Task: estimate the rev-vdW-DF2 result for solid Cu3(C5H4F3N2)3 (C5H4F3N2 has SMILES Cc1cc(C(F)(F)F)n[n-]1) (molecular crystal, space group Cc, 2 formula units per primitive cell).
Answer: mean Cu-N bond length 1.848 Å, shortest intermolecular nitrogen–hydrogen contact distance 2.58 Å, shortest intermolecular fluorine–hydrogen contact distance 2.46 Å, shortest intermolecular fluorine–carbon contact distance 3.06 Å and shortest intermolecular d(Cu···Cu) 3.65 Å

Q: What does rev-vdW-DF2 give for solid Cu(C9H13N2)2 (C9H13N2 has SMILES C(=C1CCC[N-]1)C1=NCCC1) (molecular crystal, space group C2/c, 4 formula units per primitive cell)?
A: The mean Cu-N bond length is 1.965 Å, the shortest intermolecular carbon–hydrogen contact distance is 2.47 Å, the shortest intermolecular d(H···H) is 2.00 Å, the shortest intermolecular nitrogen–hydrogen contact distance is 2.64 Å and the shortest intermolecular copper–carbon contact distance is 4.35 Å.

Task: estimate the rev-vdW-DF2 result for solid Cu2(C10H17N2)2 (C10H17N2 has SMILES CC1(C)CC2CC(C)(C)[N-]C2=N1) (molecular solid, SG Pbca, 4 f.u./cell).
Answer: mean Cu-N bond length 1.854 Å, mean bridged Cu-Cu distance 2.744 Å, shortest intermolecular carbon–hydrogen contact distance 2.81 Å, shortest intermolecular d(H···H) 2.26 Å, shortest intermolecular nitrogen–hydrogen contact distance 2.73 Å and shortest intermolecular copper–carbon contact distance 3.74 Å

Q: What does rev-vdW-DF2 give for solid Cu(C4H2Cl6N3)2 (C4H2Cl6N3 has SMILES N=C(N=C([NH-])C(Cl)(Cl)Cl)C(Cl)(Cl)Cl) (molecular crystal, SG P1̄, 1 f.u./primitive cell)?
A: The mean Cu-N bond length is 1.949 Å, the shortest intermolecular d(Cl···Cl) is 3.45 Å, the shortest intermolecular chlorine–nitrogen contact distance is 3.39 Å, the shortest intermolecular chlorine–carbon contact distance is 3.68 Å and the shortest intermolecular copper–chlorine contact distance is 3.31 Å.

Task: estimate the rev-vdW-DF2 result for solid Cu2(C10H19N2)2 (C10H19N2 has SMILES CC(C)(C)N=C1CCC(C)(C)[N-]1) (molecular crystal, space group P21/c, Z = 2 in the primitive cell).
Answer: mean Cu-N bond length 1.876 Å, mean bridged Cu-Cu distance 2.462 Å, shortest intermolecular d(H···H) 2.21 Å, shortest intermolecular carbon–hydrogen contact distance 2.79 Å, shortest intermolecular nitrogen–hydrogen contact distance 2.89 Å and shortest intermolecular copper–carbon contact distance 3.81 Å